Simulation summary

LDA (VWN) predicts that Ru3CoNi2 (Pmmm) has a net moment of 0.2 μB/atom.
r²SCAN predicts that rubidium iodate (RbIO₃) (R3c) has a mean electronic relative permittivity of 3.317, a long-wavelength refractive index (mean over directions) of 1.821 and a birefringence (extraordinary less ordinary index) of -0.133.
MS0 predicts that AuLa₂PtZn₄ (Amm2) (remark: doubtful: it includes the strain energy of another functional's geometry) has an energy of formation of -0.7 eV/atom.
r²SCAN gives MoSi (Pm-3m) a volume of 14 Å³/atom.
Stillinger-Weber (force field) gives Hg₃Se₅Zn₂ (R3m) a bulk modulus of 58 GPa.
GGA-PBEsol predicts that GaHfTi₂ (P4/mmm) has an energy of formation of -0.3 eV/atom.
r2SCAN+SOC predicts that Ti2WAu (Ama2) (remark: doubtful: it includes the strain energy of another functional's geometry) has an energy of formation of -0.2 eV/atom.
GGA-PBEsol predicts that Al₂BGaN₄ (I-4) (under an applied pressure of 4 GPa) (remark: without LO-TO splitting) has a top optical phonon of 804 cm-1.